a-SiO₂ (4.1 OH/nm²), etch step (*O)3SiF + MeOH(g) → (*O)2SiF(OCH3) + *OH (MeOH breaking the Si-O back bond), at the Si that starts bonded to F at 1.58, O at 1.60, O at 1.61 and O at 1.63 Å, whose 1.63 Å bond breaks, 1.45 nm² cell
functional: transition-state theory on HSE06-D3(BJ)//r2SCAN+rVV10
remark: r2SCAN+rVV10 missed its lab check on barriers; one patch of a glass that a learned potential made; one site of one small amorphous model; the reference surface relaxed to a lower form; the surface is metastable, as it has a lower form
log₁₀[r(1 Torr, 25 °C)/s⁻¹] for reaction from the gas phase (r per free site): -12.9
log₁₀[r(1 Torr, 250 °C)/s⁻¹] for reaction from the gas phase (r per free site): -6.9
log₁₀[r(1 Torr, 600 °C)/s⁻¹] for reaction from the gas phase (r per free site): -3.5
log base 10 of the per-second reaction rate constant of the adsorbed species at 25 °C: -10.9
log base 10 of the per-second reaction rate constant of the adsorbed species at 250 °C: -0.9
log base 10 of the per-second reaction rate constant of the adsorbed species at 600 °C: 4.4

Si(111) with a full layer of H, one on each top Si atom, etch step (*Si)3SiH + HF(g) → (*Si)3SiF + H2(g) (HF replacing H), 1.15 nm² cell
functional: transition-state theory on HSE06-D3(BJ)//r2SCAN+rVV10
remark: r2SCAN+rVV10 missed its lab check on barriers
log10 of the rate of passing over the activation barrier in s⁻¹ per available site, gas reactant at 1 Torr, 25 °C: -18.7
log10 of the rate of passing over the activation barrier in s⁻¹ per available site, gas reactant at 1 Torr, 250 °C: -9.2
log10 of the rate of passing over the activation barrier in s⁻¹ per available site, gas reactant at 1 Torr, 600 °C: -4.1
log10 of the kinetic constant in s⁻¹ for the adsorbed molecule passing over the barrier at 25 °C: -11.8